We ran HSE06 on r2SCAN geometries on Ga-doped SiGe (F-43m, 8.7×10²⁰ cm⁻³, 3.7% of Si sites substituted) (ordered alloy, periodic array of neutral dopants, at the undoped r2SCAN lattice, no spin-orbit coupling) (remark: not checked against measurements) and found that its shift of the valence band maximum on doping, referenced to the host atomic cores is 0.183 eV, its valence-band-edge spectral weight after doping is 93 %, its Ga contribution to the valence band maximum is 5.1 %, its shift of the conduction band minimum on doping, referenced to the host atomic cores is 0.065 eV, its unfolded spectral weight of the conduction band minimum is 99 % and its projection of the CBM state onto Ga is 1.3 %.
When a substrate-free Hf0.5Zr0.5O2 film with a thickness of 6 cation layers, cut parallel to the (001) plane of the polar Pca21 crystal (polar axis c, Hf and Zr in alternate planes, 1×2 cell, with 2 × (OH⁻ added on the positive face and H⁺ added on the negative face) per 53 Å² cell) is calculated with r2SCAN+rVV10 (remark: not checked against measurements), the effective coordination number (ECN) in cation layer 1, counting from the positively polarised face is 5.5, the effective coordination number (ECN) in cation layer 2, counting from the positively polarised face is 6.8, the effective coordination number (ECN) in cation layer 3, counting from the positively polarised face is 6.7, the effective coordination number (ECN) in cation layer 4, counting from the positively polarised face is 6.7, the effective coordination number (ECN) in cation layer 5, counting from the positively polarised face is 6.6 and the effective coordination number (ECN) in cation layer 6, counting from the positively polarised face is 5.4.